formula & symmetry & system & theory & remark & result \\
\hline
Ba2BiTaO6 & C2/m & -1.5% uniaxial strain along [010] & PBEsol & - & elastic strain energy 1.793 meV atom⁻¹; uniaxial stress (tension positive) -2.307 GPa \\
Ta2WCo9 & R3m & +1.5% biaxial strain in the (10-10) plane & MACE-MPA-0 (machine-learned potential) & - & elastic strain energy 7.065 meV atom⁻¹; average of the two in-plane principal stresses (tension taken as positive) 6.120 GPa \\
CdSc2Zr & P4/mmm, no. 123 & +2.25% (001) biaxial strain & PET-OMat-S (machine-learned potential) & - & elastic strain energy 5.525 meV atom⁻¹; average of the two in-plane principal stresses (tension taken as positive) 1.900 GPa \\
Ta3CrAl2C2 & P3m1, no. 156 & +2% (0001) biaxial strain & SevenNet-l3i5 (machine-learned potential) & - & elastic strain energy 10.01 meV atom⁻¹; average of the two in-plane principal stresses (tension taken as positive) 5.649 GPa \\
Hg3Zn2S5 & R3m & -1% biaxial strain in the (11-20) plane & optPBE-vdW & - & elastic strain energy 1.449 meV atom⁻¹; average of the two in-plane principal stresses (tension taken as positive) -0.872 GPa \\
Ta2MnPd9 & I4/mmm, no. 139 & uniaxial strain ε = +2.4% along [100] & MACE-MPA-0 (machine-learned potential) & not the ground state & elastic strain energy 6.231 meV atom⁻¹; uniaxial stress (tension positive) 5.085 GPa \\
TiAl3-type VPt3 & - & -1.5% (100) biaxial strain & MEAM (force field) & - & elastic strain energy 7.593 meV atom⁻¹; average of the two in-plane principal stresses (tension taken as positive) -5.774 GPa \\
Pb4Ga4GeS12 & P-42_1c, no. 114 & +1.2% (001) biaxial strain & r²SCAN+rVV10 & - & elastic strain energy 1.564 meV atom⁻¹; average of the two in-plane principal stresses (tension taken as positive) 0.875 GPa \\
cubic antiperovskite Ca3SnO & - & +1.5% (110) biaxial strain & OFR2 & - & elastic strain energy 3.415 meV atom⁻¹; average of the two in-plane principal stresses (tension taken as positive) 2.131 GPa \\
Sm2CrMoO8 & I-4m2, no. 119 & uniaxially strained by +4.5% along [001], zero transverse strain & MACE-MPA-0 (machine-learned potential) & - & elastic strain energy 22.65 meV atom⁻¹; uniaxial stress (tension positive) 9.536 GPa \\
Fe2Pt2Ni3 & Cmmm, no. 65 & uniaxial strain ε = +1% along [100] & PET-OMat-S (machine-learned potential) & - & elastic strain energy 0.816 meV atom⁻¹; uniaxial stress (tension positive) 2.175 GPa \\
Cs2YScSe4 & P-3m1, no. 164 & +3.6% (11-20) biaxial strain & PBEsol & - & elastic strain energy 18.39 meV atom⁻¹; average of the two in-plane principal stresses (tension taken as positive) 2.693 GPa \\